Simulation summary

## Mg4Nb2WO12 (space group R-3)
r2SCAN meta-GGA results
total magnetic moment per atom: 0.00 μ_B/atom